We ran DFT-r2SCAN on Ba5IrIn (C2/c) and found that its magnetization M is 0.00 μB/atom.

When ZrTe3 (P21/m) is calculated with r2SCAN+rVV10, the reflectivity at 450 nm is 36 %, the reflectivity at 550 nm is 36 %, the reflectivity at 633 nm is 40 % and the reflectivity at 650 nm is 41 %.

When Mn2CoPt (#123) is calculated with DFT-r2SCAN, the calculated energy gap is 0.00 eV.

When CaCo3Pd4O12 (#204) is calculated with r2SCAN+U, the density of electronic states at εF is 0.37 per eV per atom.

When LaCuZnSi2 (I-4m2) is calculated with DFT-r2SCAN, the reflectivity at 450 nm is 54 %, the reflectivity at 550 nm is 51 %, the reflectivity at 633 nm is 51 % and the reflectivity at 650 nm is 51 %.

We ran DFT-r2SCAN on Hf3IrCu2 (P-3m1) and found that its ε′(633 nm) is -7.9 and its imaginary dielectric function ε2(633 nm) is 17.

We ran DFT-r2SCAN on Ta2Ni2Ga (#65) and found that its C11 is 316 GPa, its C12 is 148 GPa, its C13 is 169 GPa, its C22 is 362 GPa, its C23 is 129 GPa and its C33 is 279 GPa.

When SrRuZn2Ga (#123) is calculated with DFT-r2SCAN, the ⟨V_Bader⟩(Sr) is 20.6 Å3, the ⟨V_Bader⟩(Ru) is 23.0 Å3, the ⟨V_Bader⟩(Zn) is 21.6 Å3 and the ⟨V_Bader⟩(Ga) is 23.2 Å3.